| compound | system | method | remark | result |
|---|---|---|---|---|
| a-Si<sub>3</sub>N<sub>4</sub> with an areal density of 4.3 per nm² for NH<sub>2</sub> and 4.3 per nm² for NH | reaction C5HF6O2* + H* → Hhfac at a full inhibitor layer of hexafluoroacetylacetone (enol) (bound by Hhfac + NH2* → C5HO2F6* + NH3; 1.7 per nm²), in-plane cell area 1.16 nm² | transition-state theory on rev-vdW-DF2//r2SCAN+rVV10 | r2SCAN+rVV10 missed its lab check on layers' densities and losses; its edge-sharing tetrahedra may be unusually reactive; one patch of a glass that a learned potential made; the slab has a lower form | log10 of the net rate per site in s⁻¹, ignoring competing reactions (150 °C) -28.5; log10 of the net rate per site in s⁻¹, ignoring competing reactions (250 °C) -20.5; log10 of the net rate per site in s⁻¹, ignoring competing reactions (350 °C) -15.1; log10 of the net rate per site in s⁻¹, ignoring competing reactions (450 °C) -11.2 |
| TiN (100), bare | reaction Ru(dmbd)(CO)3 → Ru(dmbd)(CO)2* + CO* (Ru(dmbd)(CO)3 = tricarbonyl(2,3-dimethylbutadiene)ruthenium) at a full inhibitor layer of butanal (bound by butanal → C4H7O* + ½ H2; 5.6 per nm²), less one molecule per cell,, 1.78 nm² slab cell, gas phase at 10 Pa | transition-state theory on rev-vdW-DF2//r2SCAN+rVV10 | not checked against measurements; a higher saddle may lie on the way; a spectator ligand has slipped on or left its metal; a structure isn't fully relaxed; from a constrained structure, not a true saddle; its electronic state is in doubt; the product can fall back, so it assumes a further step that takes 1 s; with estimated vibrations | log10 of the net rate per site in s⁻¹, ignoring competing reactions (150 °C) -34.6; log10 of the net rate per site in s⁻¹, ignoring competing reactions (250 °C) -31.2; log10 of the net rate per site in s⁻¹, ignoring competing reactions (350 °C) -28.8 |
| amorphous HfO2 with 6.7 OH per nm² | reaction [C4H9O3P]H* + HfCl4 → [C4H9O3P]HfCl3* + HCl at a full inhibitor layer of butylphosphonic acid (bound by BuPO3H2 + OH* → PC4H10O3* + H2O; 3.3 per nm²), less one molecule per cell,, 1.19 nm² cell, gas at 10 Pa | transition-state theory on optB88-vdW//r2SCAN+rVV10 | not checked against measurements; one patch of a glass that a learned potential made; the reference layer relaxed to a lower form; with estimated vibrations | log10 of the net rate per site in s⁻¹, ignoring competing reactions (150 °C) 2.1; log10 of the net rate per site in s⁻¹, ignoring competing reactions (250 °C) 3.9; log10 of the net rate per site in s⁻¹, ignoring competing reactions (350 °C) 4.1 |
| bare Ru(0001) slab | reaction HfCp(NMe2)3 → C11H22HfN3* + H* (by C-H scission; HfCp(NMe2)3 = (cyclopentadienyl)tris(dimethylamido)hafnium) at a full inhibitor layer of butanethiol (bound by BuSH → C4H9S* + ½ H2; 5.7 per nm²), less one molecule per cell,, 1.57 nm² slab cell, gas phase at 10 Pa | transition-state theory on rev-vdW-DF2//r2SCAN+rVV10 | not checked against measurements; a higher saddle may lie on the way; a product has no bond to the surface, and might desorb; an unconfirmed saddle; assumes that the H is carried off; with estimated vibrations | log10 of the net rate per site in s⁻¹, ignoring competing reactions (150 °C) -29.6; log10 of the net rate per site in s⁻¹, ignoring competing reactions (250 °C) -25.3; log10 of the net rate per site in s⁻¹, ignoring competing reactions (350 °C) -22.3 |
| a-Al<sub>2</sub>O<sub>3</sub> (7.2 OH/nm²) | reaction O-H* + WF6 → O-WF5* + HF, 1.11 nm² slab cell, gas phase at 10 Pa | transition-state theory on HSE06-D3(BJ)//r2SCAN+rVV10 | r2SCAN+rVV10 missed its lab check on sticking probabilities; a higher saddle may lie on the way; includes a surface proton's move; one patch of a glass that a learned potential made; other bonds change too; the slab has a lower form | log10 of the net rate per site in s⁻¹, ignoring competing reactions (150 °C) 0.6; log10 of the net rate per site in s⁻¹, ignoring competing reactions (250 °C) 3.1; log10 of the net rate per site in s⁻¹, ignoring competing reactions (350 °C) 3.9; log10 of the net rate per site in s⁻¹, ignoring competing reactions (450 °C) 3.5 |
| a-SiO<sub>2</sub> (4.1 OH/nm²) | reaction O-H* + Ru(tmm)(CO)3 → O-Ru(CO)3(tmm·H)* (Ru(tmm)(CO)3 = tricarbonyl(trimethylenemethane)ruthenium) at a full inhibitor layer of 2,2,6,6-tetramethyl-3,5-heptanedione (enol) (bound by Hthd + OH* → C11H19O2* + H2O; 1.4 per nm²), less one molecule per cell,, 1.45 nm² slab cell, gas phase at 10 Pa | transition-state theory on ωB97M-V//r2SCAN+rVV10 | not checked against measurements; one patch of a glass that a learned potential made; the product can fall back, so it assumes a further step that takes 1 s; the slab has a lower form; with estimated vibrations | log10 of the net rate per site in s⁻¹, ignoring competing reactions (150 °C) -4.5; log10 of the net rate per site in s⁻¹, ignoring competing reactions (250 °C) -5.6; log10 of the net rate per site in s⁻¹, ignoring competing reactions (350 °C) -6.9 |
| bare W(110) | reaction Hf(NMe2)4 → C8H23HfN4* + H* (by C-H scission; Hf(NMe2)4 = tetrakis(dimethylamido)hafnium) at a full inhibitor layer of ethanethiol (bound by EtSH → C2H5S* + ½ H2; 6.1 per nm²), 1.48 nm² cell, gas at 10 Pa | transition-state theory on optB88-vdW//r2SCAN+rVV10 | not checked against measurements; assumes that the H is carried off; other bonds change too; the inhibitors move aside, over an unknown barrier; with estimated vibrations | log10 of the net rate per site in s⁻¹, ignoring competing reactions (150 °C) -27.4; log10 of the net rate per site in s⁻¹, ignoring competing reactions (250 °C) -23.5; log10 of the net rate per site in s⁻¹, ignoring competing reactions (350 °C) -20.8 |
| hydroxylated monoclinic ZrO2(-111), with 4.5 bridging OH per nm², carrying the product of O-H* + Ru(EtCp)2 → O-Ru(EtCp)* + EtCpH | reaction Ru(EtCp)* + H2 → RuH* + EtCpH, 1.33 nm² cell, gas at 10 Pa | transition-state theory on HSE06-D3(BJ)//r2SCAN+rVV10 | not checked against measurements; a lower path may exist; the precursor's own reaction is doubtful; the product can fall back, so it assumes a further step that takes 1 s | log10 of the net rate per site in s⁻¹, ignoring competing reactions (150 °C) -12.5; log10 of the net rate per site in s⁻¹, ignoring competing reactions (250 °C) -10.5; log10 of the net rate per site in s⁻¹, ignoring competing reactions (350 °C) -10.5; log10 of the net rate per site in s⁻¹, ignoring competing reactions (450 °C) -10.3 |
| a-Ta<sub>2</sub>O<sub>5</sub> (4.7 OH/nm²) | reaction Mo(C6H6)2 → Mo(C6H6)* + C6H6, 1.27 nm² slab cell, gas phase at 10 Pa | transition-state theory on optB88-vdW//r2SCAN+rVV10 | r2SCAN+rVV10 missed its lab check on sticking probabilities; a lower path may exist; a structure isn't fully relaxed; one patch of a glass that a learned potential made; the adsorbed product is no minimum; the products lie above the transition state; the slab has a lower form; with estimated vibrations | log10 of the net rate per site in s⁻¹, ignoring competing reactions (150 °C) -15.8; log10 of the net rate per site in s⁻¹, ignoring competing reactions (250 °C) -11.2; log10 of the net rate per site in s⁻¹, ignoring competing reactions (350 °C) -8.9; log10 of the net rate per site in s⁻¹, ignoring competing reactions (450 °C) -7.3 |
| bare Cu(111) slab | reaction HfCp(NMe2)3 → Hf(C5H5)(NMe2)2* + NMe2* (HfCp(NMe2)3 = (cyclopentadienyl)tris(dimethylamido)hafnium) at a full inhibitor layer of butyl(dimethylamino)dimethylsilane (bound by SiMe2(nBu)(NMe2) → SiC8H20N* + ½ H2; 1.3 per nm²), 1.48 nm² slab cell, gas phase at 10 Pa | transition-state theory on optB88-vdW//r2SCAN+rVV10 | not checked against measurements; the inhibitors move aside, over an unknown barrier; the product can fall back, so it assumes a further step that takes 1 s; with estimated vibrations | log10 of the net rate per site in s⁻¹, ignoring competing reactions (150 °C) -23.9; log10 of the net rate per site in s⁻¹, ignoring competing reactions (250 °C) -22.6; log10 of the net rate per site in s⁻¹, ignoring competing reactions (350 °C) -21.8 |
| Cu2O(100) with 5.6 bridging OH per nm² (a model of copper's native oxide) | reaction Mo(cht)(CO)3 → C10H7MoO3* + H* (by C-H scission; Mo(cht)(CO)3 = tricarbonyl(cycloheptatriene)molybdenum), 1.43 nm² cell, gas at 10 Pa | transition-state theory on optB88-vdW//r2SCAN+rVV10 | r2SCAN+rVV10 missed its lab check on sticking probabilities; a by-product's leaving isn't counted; the product can fall back, so it assumes a further step that takes 1 s; with estimated vibrations | log10 of the net rate per site in s⁻¹, ignoring competing reactions (150 °C) -19.1; log10 of the net rate per site in s⁻¹, ignoring competing reactions (250 °C) -18.4; log10 of the net rate per site in s⁻¹, ignoring competing reactions (350 °C) -17.9; log10 of the net rate per site in s⁻¹, ignoring competing reactions (450 °C) -17.5 |